## aqueous oxidation of the Si-As bond of SiH2(OH)-AsH2 (a cluster model of arsenic-doped silicon) by H2O2 with HF, 3 further explicit waters, etchant at 1 mol/L, its parts already together, a second alternative to the lowest path found, multistep oxidation
LC-ωPBE-D3(BJ)/SMD//B3LYP-D4 results
remark: this method missed its lab check
Gibbs energy barrier at 25 °C (largest rise from the reactants or any minimum reached first): 135.6 kJ/mol

## reaction of F⁻ with the Si(SiH3)3–Cl cluster model of halogen-etched Si that breaks the Si–Cl bond in water, 2 additional explicit H₂O, etchant at 1 mol L⁻¹, associative reaction path
DLPNO-CCSD(T)/CBS//B3LYP-D4 plus ωB97M-V/SMD solvation results
remark: this method missed its lab check; rough, as its top isn't a saddle
Gibbs energy barrier at 25 °C (largest rise from the reactants or any minimum reached first): 33.2 kJ/mol
log10 of the Eyring rate per bond in s⁻¹ (25 °C, 1 mol/L of etchant): 7.0

## the aqueous cleavage of the Si-Ge bond of Si(GeH3)2(OH)-GeH3 (a cluster model of SiGe) by NH2O⁻, 3 further explicit waters, etchant at 1 mol/L, associative path
ωB97M-V/C-PCM//B3LYP-D4 results
remark: this method missed its lab check; ωB97M-V's barriers for Ge and SiGe are far above those from measured etch rates
Gibbs energy barrier at 25 °C (largest rise from the reactants or any minimum reached first): 38.3 kJ/mol
log10 of the Eyring rate per bond in s⁻¹ (25 °C, 1 mol/L of etchant): 6.1

## the aqueous cleavage of the Si-Si bond of Si(SiH3)F2-SiH3 (a cluster model of silicon) by HF2⁻, 4 further explicit waters, etchant at 1 mol/L, associative path
PBE0-D3(BJ)/SMD//B3LYP-D4 results
remark: this method missed its lab check
Gibbs energy barrier at 25 °C (largest rise from the reactants or any minimum reached first): 58.8 kJ/mol
log10 of the Eyring rate per bond in s⁻¹ (25 °C, 1 mol/L of etchant): 2.5

## oxidation of Si(OH)3-Si(SiH3)2GeH3 (a cluster analogue of SiGe) at its Si-Si linkage by H2O2 in aqueous media, 3 extra explicit H2O, [etchant] = 1 M, multistep oxidation pathway
ωB97M-V/C-PCM//B3LYP-D4 results
remark: this method missed its lab check
Gibbs energy barrier at 25 °C (largest rise from the reactants or any minimum reached first): 106.4 kJ/mol
log10 of the Eyring rate per bond in s⁻¹ (25 °C, 1 mol/L of etchant): -5.9

## the aqueous cleavage of the Si-C bond of Si(OSiH3)(OH)2-CH3 (a cluster model of a low-k organosilicate) by H3PO4, 3 further explicit waters, etchant at 1 mol/L, direct path with no adduct
PBE0-D3(BJ)/SMD//B3LYP-D4 results
remark: this method missed its lab check; a lower path may exist
Gibbs energy barrier at 25 °C (largest rise from the reactants or any minimum reached first): 175.9 kJ/mol
log10 of the Eyring rate per bond in s⁻¹ (25 °C, 1 mol/L of etchant): -18.0

## attack of OH⁻(aq) that breaks the Zr–O bond of Zr(OSiH3)2(OH)-OSiH3 (a cluster representing zirconium silicate), 3 more waters included explicitly, 1 mol dm⁻³ etchant, proceeds by hydrolysis
ωB97M-V/C-PCM//B3LYP-D4 results
remark: this method missed its lab check; the vibrations don't confirm a saddle; the metal has fewer neighbors than in many solids, so may react far more easily than its film; the metal may hold too few waters; ωB97M-V's barriers on metals are below measured ones; forms with a further bridge, which can be much lower, were left out
Gibbs energy barrier at 25 °C (largest rise from the reactants or any minimum reached first): 63.1 kJ/mol
log10 of the Eyring rate per bond in s⁻¹ (25 °C, 1 mol/L of etchant): 1.7

## aqueous oxidation of the Si-Si bond of SiF3-SiH2BH3⁻ (a cluster model of boron-doped silicon) by H2O2, 3 extra explicit H2O, [etchant] = 1 M, multistep oxidation pathway
PBE0-D3(BJ)/SMD//B3LYP-D4 results
remark: this method missed its lab check
Gibbs energy barrier at 25 °C (largest rise from the reactants or any minimum reached first): 74.1 kJ/mol
log10 of the Eyring rate per bond in s⁻¹ (25 °C, 1 mol/L of etchant): -0.2

## Si–N bond cleavage by aqueous HF2⁻ in the silicon nitride cluster model Si(OH)3-NHSiH3, 2 additional explicit H₂O, etchant at 1 mol L⁻¹, associative reaction path
r²SCAN-D4/SMD//B3LYP-D4 results
remark: this method missed its lab check; ωB97M-V's Si-N barriers are far below those from measured etch rates
Gibbs energy barrier at 25 °C (largest rise from the reactants or any minimum reached first): 44.0 kJ/mol
log10 of the Eyring rate per bond in s⁻¹ (25 °C, 1 mol/L of etchant): 5.1

## aqueous cleavage of the Si-Si bond of SiH2-SiH2 in the ring SiH2(SiH2)4 (a cluster model of amorphous silicon) by water, +3 explicit H2O, pure H2O, direct, no adduct
DLPNO-CCSD(T)/CBS//B3LYP-D4 plus ωB97M-V/SMD solvation results
remark: this method missed its lab check
Gibbs energy barrier at 25 °C (largest rise from the reactants or any minimum reached first): 136.1 kJ/mol
log10 of the Eyring rate per bond in s⁻¹ (25 °C, in pure water): -11.0

## aqueous cleavage of the Si-O bond of Si(CH3)2-O in the ring Si(CH3)2O(SiH2O)3 (a cluster model of a low-k organosilicate) by water (helped by H3PO4), direct mechanism with no adduct intermediate, 3 additional explicit waters, etchant concentration 1 mol/L
LC-ωPBE-D3(BJ)/SMD//B3LYP-D4 results
remark: this method missed its lab check
Gibbs energy barrier at 25 °C (largest rise from the reactants or any minimum reached first): 98.7 kJ/mol
log10 of the Eyring rate per bond in s⁻¹ (25 °C, 1 mol/L of etchant): -4.5

## Si–N bond cleavage by aqueous H2PO4⁻ in the silicon nitride cluster model Si(NH2)(OH)2-NHSiH3, 3 extra explicit H2O, [etchant] = 1 M, associative alternative to the lowest pathway found
r²SCAN-D4/SMD//B3LYP-D4 results
remark: this method missed its lab check; ωB97M-V's Si-N barriers are far below those from measured etch rates
Gibbs energy barrier at 25 °C (largest rise from the reactants or any minimum reached first): 39.5 kJ/mol

## the aqueous cleavage of the Si-Ge bond of Si(OH)3-Ge(SiH3)3 (a cluster model of SiGe) by water, 3 further explicit waters, in pure water, associative path
ωB97M-V/C-PCM//B3LYP-D4 results
remark: this method missed its lab check; ωB97M-V's barriers for Ge and SiGe are far above those from measured etch rates
Gibbs energy barrier at 25 °C (largest rise from the reactants or any minimum reached first): 70.8 kJ/mol
log10 of the Eyring rate per bond in s⁻¹ (25 °C, in pure water): 0.4

## solution-phase Si-Si bond oxidation of SiH(SiH3)2-SiH3 (Si cluster model, oxidizer: H2O2, solvent: water), 1 further explicit water, etchant at 1 mol/L, an alternative to the lowest path found, one-step oxidation
DLPNO-CCSD(T)/CBS//B3LYP-D4 plus ωB97M-V/SMD solvation results
remark: this method missed its lab check
Gibbs energy barrier at 25 °C (largest rise from the reactants or any minimum reached first): 159.7 kJ/mol

## H3PO4-facilitated splitting of the Si–N linkage of Si(NH2)2F-NHSiH3 (a molecular model of silicon nitride) by water in aqueous media, 3 extra explicit H2O, [etchant] = 1 M, associative alternative to the lowest pathway found
ωB97M-V/SMD//B3LYP-D4 results
remark: this method missed its lab check; ωB97M-V's Si-N barriers are far below those from measured etch rates
Gibbs energy barrier at 25 °C (largest rise from the reactants or any minimum reached first): 58.0 kJ/mol

## attack by H2O2, with retention of its O–O bond, that ruptures the Zr–O bond of a Zr(OH)2F-OZr(OH)3 cluster representing ZrO2 in aqueous medium, 3 additional explicit water molecules, 1 M etchant, pathway in which the metal first binds the incoming group
ωB97M-V/C-PCM//B3LYP-D4 results
remark: this method missed its lab check; the metal has fewer neighbors than in many solids, so may react far more easily than its film; the metal may hold too few waters; ωB97M-V's barriers on metals are below measured ones; forms with a further bridge, which can be much lower, were left out
Gibbs energy barrier at 25 °C (largest rise from the reactants or any minimum reached first): 61.6 kJ/mol
log10 of the Eyring rate per bond in s⁻¹ (25 °C, 1 mol/L of etchant): 2.0